Calculations on layered hexagonal (held flat) GaN with Ca on 33.3% of the cation sites and Ta on 16.7% of the cation sites (stress-free, one quasi-random Ga24Ca16Ta8N48 cell) with LDA (remark: not checked against measurements) yield an energy relative to the wurtzite phase of 93.2 meV per formula unit.
With r2SCAN+rVV10, we obtain for zinc-blende Al0.75Sc0.25N doped with 6.25% Mg on the cation sublattice and compensated by 2.08% vacancies on the N sublattice (σ = 0, single SQS configuration, Al33Sc12Mg3N47) (remark: not checked against measurements) an energy relative to the wurtzite phase of 122.9 meV per formula unit.
With HSE06 on r2SCAN+rVV10 geometries, we obtain for zinc blende Al0.83Sc0.17N with Y on 4.17% of the cation sites (stress-free, one quasi-random Al38Sc8Y2N48 cell) (remark: not checked against measurements) an energy relative to the wurtzite phase of 87.5 meV per formula unit.
Calculations on rock-salt GaN co-doped with 12.5 at.% Mg and 12.5 at.% Si (cation basis) (σ = 0, single SQS configuration, Ga36Mg6Si6N48) with r2SCAN (remark: the same calculation in r2SCAN+rVV10 missed its lab check) yield an energy relative to the wurtzite phase of 769.1 meV per formula unit.
Calculations on layered hexagonal GaN (layers constrained to be planar) with 33.3% of the cations replaced by Sc atoms that fill adjacent basal planes one after another (relaxed lattice, Ga32Sc16N48 simulation cell) with r2SCAN+rVV10 (remark: not checked against measurements) yield an energy relative to the wurtzite phase of 225.5 meV per formula unit.
Calculations on zinc blende GaN with Mg on 12.5% of the cation sites and compensating vacancies on 4.17% of the N sites (stress-free, one quasi-random Ga42Mg6N46 cell) with PBEsol (remark: not checked against measurements) yield an energy relative to the wurtzite phase of 27.8 meV per formula unit.
With r2SCAN, we obtain for GaN:Zn,O (rock salt, Zn cation fraction 4.17%, O anion fraction 4.17%) (σ = 0, single SQS configuration, Ga46Zn2N46O2) (remark: the same calculation in r2SCAN+rVV10 missed its lab check) an energy relative to the wurtzite phase of 902.7 meV per formula unit.
With LDA, we obtain for Al0.83Sc0.17N in the NaCl (B1) structure containing 4.17% lanthanum on the metal sites (σ = 0, single SQS configuration, Al38Sc8La2N48) (remark: the same calculation in r2SCAN+rVV10 missed its lab check) an energy relative to the wurtzite phase of 222.9 meV per formula unit.
Calculations on zinc blende Al0.75Sc0.25N with Ca on 6.25% of the cation sites and compensating vacancies on 2.08% of the N sites (stress-free, one quasi-random Al33Sc12Ca3N47 cell) with LDA (remark: not checked against measurements) yield an energy relative to the wurtzite phase of 128.7 meV per formula unit.
Calculations on zinc blende Ga0.75Sc0.25N with Gd on 4.17% of the cation sites (stress-free, one quasi-random Ga34Sc12Gd2N48 cell) with r2SCAN (remark: not checked against measurements) yield an energy relative to the wurtzite phase of 63.6 meV per formula unit.
Calculations on layered hexagonal (held flat) Zn0.67Mg0.33O with Y on 4.17% of the cation sites and compensating vacancies on 2.08% of the cation sites (stress-free, one quasi-random Zn29Mg16Y2O48 cell) with HSE06 on r2SCAN+rVV10 geometries (remark: not checked against measurements) yield an energy relative to the wurtzite phase of 40.2 meV per formula unit.
Calculations on rock salt Al0.67Sc0.33N with La on 4.17% of the cation sites (stress-free, one quasi-random Al30Sc16La2N48 cell) with r2SCAN+rVV10 (remark: this method missed its lab check) yield an energy relative to the wurtzite phase of 218.4 meV per formula unit.